With r2SCAN+U, we obtain for Fe$_{17}$O$_{18}$ (iron oxide) in P-1 a Pugh ratio (K/G) of 2.57, a v$_{l}$ of 6.66 km/s, a transverse elastic wave velocity v$_{t}$ of 3.37 km/s, an average sound velocity of 3.78 km/s, a Debye temperature (Θ$_{D}$) of 516 K and a minimum lattice contribution to the thermal conductivity of 1.6 W/(m K).

With r2SCAN meta-GGA, we obtain for Ca2MgPt3Zn4 in P-4m2 a theoretical band-gap energy of 0.00 eV.

With r2SCAN meta-GGA, we obtain for ordered Mg$_{0.2}$Zn$_{0.8}$Pt in P4/mmm a N_5d(E$_{F}$) of Pt in states/(eV·Pt atom) of 0.16 and a N_3d(E$_{F}$) of Zn in states/(eV·Zn atom) of 0.008.

Calculations on Co$_{3}$NbO$_{8}$ (cobalt niobium oxide) in P1 with r2SCAN+U yield a shortest Co–O bond length of 1.83 Å and a shortest Nb–O bond length of 1.87 Å.

Calculations on Mn$_{3}$Ir intermetallic in P4/mmm with r2SCAN meta-GGA yield an interband contribution to ε$_{2}$ at 3 eV of 17 and an interband contribution to ε$_{2}$ at 5 eV of 9.5.

Calculations on C$_{13}$H$_{17}$NO in P2$_{1}$ with r2SCAN meta-GGA yield a r2SCAN band gap without spin-orbit coupling of 3.94 eV.

Calculations on Pu$_{3}$Zn$_{22}$ intermetallic in I4$_{1}$/amd with r2SCAN meta-GGA yield an E$_{form}$ of -0.23 eV per atom.

Calculations on Sr$_{8}$BiSb$_{3}$I$_{4}$ in R-3m with r2SCAN+rVV10 yield an avg. Bader charge (Sr) of 1.44 e, an avg. Bader charge (Bi) of -1.96 e, an avg. Bader charge (Sb) of -2.01 e and an avg. Bader charge (I) of -0.88 e.

Calculations on MnIr$_{2}$Te$_{6}$ (manganese iridium telluride) in C2/m with r2SCAN meta-GGA yield an occupation n_5p per Te atom of 4.2 and a Te 5p-band center vs. E$_{F}$ (occupied states) of -3.62 eV.

With HSE06 hybrid DFT, we obtain for NaGaI2 in P4/mmm a theoretical band-gap energy of 1.86 eV.

Calculations on ZrTaAl intermetallic in Imma with r2SCAN meta-GGA yield a d$_{NN}$(Ta–Ta) of 2.66 Å, a d$_{NN}$(Al–Al) of 2.73 Å and a shortest Zr–Al bond length of 3.13 Å.

Calculations on Pd$_{12}$Au$_{3}$Sb (palladium gold antimonide) in P4/mmm with r2SCAN meta-GGA yield an occupation n_4d per Pd atom of 9.3, a Pd 4d-band center vs. E$_{F}$ (occupied states) of -2.39 eV, an occupation n_5d per Au atom of 9.7, an Au 5d-band center vs. E$_{F}$ (occupied states) of -3.97 eV, an occupation n_5s per Sb atom of 1.6 and a Sb 5s-band center vs. E$_{F}$ (occupied states) of -10.15 eV.